DFT results

MoO2Cl2 adsorbed on a full inhibitor layer of dichlorodimethylsilane (bound by SiMe2Cl2 + H* → SiC2H6Cl* + HCl; 2.6 per nm²), less one molecule per cell, on non-crystalline Si3N4 with 4.3 surface NH2 and 4.3 surface NH per square nanometer (A = 1.16 nm² per cell) was studied in HSE06-D3(BJ)//r2SCAN+rVV10 (remark: not checked against measurements; one patch of a glass that a learned potential made; the slab has a lower form), where its molecular adsorption energy (negative if bound) equals -1.48 eV.

H2 adsorbed on methylated amorphous SiO2 (a model of SiOCH), with 2.8 Si-CH3 and 1.4 OH per nm², carrying the product of O-H* + RuCpEt(CO)2 → O-RuEt(CO)2* + CpH (A = 1.45 nm² per cell) was studied in ωB97M-V//r2SCAN+rVV10 (remark: not checked against measurements; one patch of a glass that a learned potential made; the adsorbed molecule has a nearly broken bond; the slab may have a lower form), where its molecular adsorption energy (negative if bound) equals -0.33 eV.